According to HSE06 on r²SCAN geometries, an O atom (bonded to 3 In and 1 Zn; 3.67 Å from the defect) at an O vacancy (charge +2; the missing O was bonded to 4 In and 1 Zn; nearest metals Zn at 2.2 Å, In at 2.5 Å, In at 2.6 Å, In at 2.7 Å and In at 2.8 Å) in amorphous In-Zn oxide (In:Zn = 5:1) (remark: such values missed their lab check; a learned potential made the glass) has a ¹⁷O quadrupolar coupling constant C_Q of -3.21 MHz.

At the LAK on r²SCAN geometries level, an O atom (bonded to 1 In and 3 Zn; 3.15 Å from the defect) at interstitial H (charge +1; as a hydroxyl; nearest metals Ga at 2.3 Å, Zn at 2.4 Å, Ga at 2.8 Å, In at 3.1 Å and Zn at 3.2 Å) in amorphous InGaZnO_x (In/Ga/Zn molar ratio 4/2/3) (remark: such values missed their lab check; a learned potential made the glass; the sign means little, as η is near 1) shows a ¹⁷O quadrupolar coupling constant C_Q of 1.87 MHz.

According to HSE06 on r²SCAN geometries, an O atom (bonded to 2 In and 2 Ga; 3.96 Å from the defect) at interstitial H (charge -1; as H on metal; nearest metals Ga at 1.7 Å, Zn at 1.8 Å, Zn at 2.7 Å, Ga at 3.0 Å and Ga at 3.1 Å) in amorphous InGaZnO_x (In/Ga/Zn molar ratio 2/2/1) (remark: such values missed their lab check; a learned potential made the glass; usually not the lowest form at this charge) has a ¹⁷O quadrupolar coupling constant C_Q of -2.39 MHz.

At the HSE06 on r²SCAN geometries level, an O atom (bonded to 1 In, 1 Ga and 2 Zn; 3.59 Å from the defect) at interstitial H (charge +1; as a hydroxyl; nearest metals Ga at 2.4 Å, Zn at 2.7 Å, Zn at 2.9 Å, Zn at 2.9 Å and Ga at 3.1 Å) in amorphous InGaZnO4 of low density (5.24 g/cm³) (remark: such values missed their lab check; a learned potential made the glass; the sign means little, as η is near 1) shows a ¹⁷O quadrupolar coupling constant C_Q of 3.78 MHz.

At the r²SCAN with semicore states level, an O atom (bonded to 3 In and 1 Ga at 1.91 to 2.20 Å) in amorphous In-Ga mixed oxide with a molar In-to-Ga ratio of 3:1 (pristine, quenched model 3) (remark: such values missed their lab check; a learned potential made the glass; the sign means little, as η is near 1) shows a ¹⁷O quadrupolar coupling constant C_Q of 2.41 MHz.

At the r²SCAN level, an O atom (neighbours Ga at 1.86 Å (which has 5 O), Ga at 2.05 Å (5 O), In at 2.13 Å (5 O); 1.92 Å from the defect) at an O vacancy (charge +2; the missing O was bonded to 3 Ga; nearest metals Ga at 1.8 Å, Ga at 2.1 Å, Ga at 2.3 Å, In at 2.8 Å and Ga at 3.3 Å) in amorphous InGaZnO_x (In/Ga/Zn molar ratio 1/4/1) (remark: such values missed their lab check; a learned potential made the glass; includes a lasting rearrangement of the glass) shows a ¹⁷O quadrupolar coupling constant C_Q of 4.55 MHz and an electric field gradient asymmetry parameter of 0.68.

At the HSE06 on r²SCAN geometries level, an O atom (bonded to 3 Ga; 2.63 Å from the defect) at an O vacancy holding one H (charge -1; as H on metal; the missing O was bonded to 3 Ga; nearest metals Ga at 1.6 Å, In at 1.8 Å, Ga at 2.1 Å, Ga at 3.1 Å and Ga at 3.4 Å) in amorphous In-Ga mixed oxide with a molar In-to-Ga ratio of 1:5 (remark: such values missed their lab check; a learned potential made the glass; metals trap two of the electrons, and in HSE06 such forms are almost never as stable as charge +1) shows a ¹⁷O quadrupolar coupling constant C_Q of 6.04 MHz.

At the LAK on r²SCAN geometries level, an O atom (bonded to 1 In, 1 Ga and 1 Zn; 3.54 Å from the defect) at interstitial H (charge -1; as a hydroxyl; nearest metals Zn at 2.6 Å, In at 2.7 Å, In at 2.7 Å, Zn at 2.9 Å and In at 2.9 Å) in amorphous InGaZnO_x (In/Ga/Zn molar ratio 2/1/2) (remark: such values missed their lab check; a learned potential made the glass; it may ionize in a larger cell; metals trap two of the electrons, and in HSE06 such forms are almost never as stable as charge +1) shows a ¹⁷O quadrupolar coupling constant C_Q of 3.90 MHz.

At the HSE06 on r²SCAN geometries level, an O atom (bonded to 1 In, 1 Ga and 1 Zn at 1.96 to 2.04 Å) in amorphous InGaZnO_x (In/Ga/Zn molar ratio 5/1/3) (pristine, quenched model 3) (remark: such values missed their lab check; a learned potential made the glass) shows a ¹⁷O quadrupolar coupling constant C_Q of 5.08 MHz.

According to r²SCAN with semicore states, an O atom (bonded to 3 In and 1 Ga at 2.05 to 2.29 Å) in amorphous InGaZnO_x (In/Ga/Zn molar ratio 4/1/1) (pristine, quenched model 1) (remark: such values missed their lab check; a learned potential made the glass) has a ¹⁷O quadrupolar coupling constant C_Q of -1.76 MHz.

At the r²SCAN level, an O atom (bonded to 4 Zn; 3.83 Å from the defect) at interstitial H (charge -1; as a hydroxyl; nearest metals Zn at 2.2 Å, Zn at 2.3 Å, Zn at 2.4 Å, Zn at 2.6 Å and In at 2.8 Å) in amorphous In-Zn mixed oxide with a molar In-to-Zn ratio of 1:3 (remark: such values missed their lab check; a learned potential made the glass; it may ionize in a larger cell; metals trap two of the electrons, and in HSE06 such forms are almost never as stable as charge +1) shows a ¹⁷O quadrupolar coupling constant C_Q of 1.79 MHz and an electric field gradient asymmetry parameter of 0.79.

According to HSE06 on r²SCAN geometries, an O atom (bonded to 3 Ga; 3.81 Å from the defect) at an O vacancy holding one H (charge -1; as H on metal; the missing O was bonded to 2 In, 1 Ga and 1 Zn; nearest metals In at 2.0 Å, In at 2.2 Å, Ga at 2.2 Å, Zn at 2.3 Å and Ga at 3.5 Å) in amorphous In-Ga-Zn oxide (In:Ga:Zn = 1:3:2) (remark: such values missed their lab check; a learned potential made the glass; metals trap two of the electrons, and in HSE06 such forms are almost never as stable as charge +1) has a ¹⁷O quadrupolar coupling constant C_Q of 5.73 MHz.

According to r²SCAN, an O atom (bonded to 1 In, 1 Ga and 1 Zn; 3.49 Å from the defect) at interstitial H (charge -1; as a hydroxyl; nearest metals Ga at 2.3 Å, Ga at 2.4 Å, Zn at 2.6 Å, Zn at 2.6 Å and Zn at 2.6 Å) in amorphous InGaZnO_x (In/Ga/Zn molar ratio 2/1/1) (remark: such values missed their lab check; a learned potential made the glass; it may ionize in a larger cell; metals trap two of the electrons, and in HSE06 such forms are almost never as stable as charge +1) has a ¹⁷O quadrupolar coupling constant C_Q of 4.48 MHz and an electric field gradient asymmetry parameter of 0.26.

According to r²SCAN, an O atom (bonded to 1 In, 1 Ga and 1 Zn; 3.32 Å from the defect) at interstitial H (charge +1; as a hydroxyl; nearest metals Ga at 2.3 Å, Zn at 2.4 Å, Ga at 2.5 Å, Zn at 2.7 Å and Ga at 2.9 Å) in amorphous InGaZnO_x (In/Ga/Zn molar ratio 1/2/1) (remark: such values missed their lab check; a learned potential made the glass) has a ¹⁷O quadrupolar coupling constant C_Q of 4.61 MHz and an electric field gradient asymmetry parameter of 0.77.

According to r²SCAN, an O atom (bonded to 3 Ga; 3.35 Å from the defect) at interstitial H (charge +1; as a hydroxyl; nearest metals Ga at 2.3 Å, Ga at 2.4 Å, Ga at 2.5 Å, Ga at 2.7 Å and Ga at 3.1 Å) in a-Ga$_2$O$_3$ (remark: such values missed their lab check; a learned potential made the glass) has a ¹⁷O quadrupolar coupling constant C_Q of 5.54 MHz and an electric field gradient asymmetry parameter of 0.61.

At the LAK on r²SCAN geometries level, an O atom (bonded to 1 In, 1 Ga and 1 Zn at 1.83 to 2.30 Å) in amorphous InGaZnO_x (In/Ga/Zn molar ratio 3/1/2) (pristine, quenched model 6) (remark: such values missed their lab check; a learned potential made the glass) shows a ¹⁷O quadrupolar coupling constant C_Q of 2.59 MHz.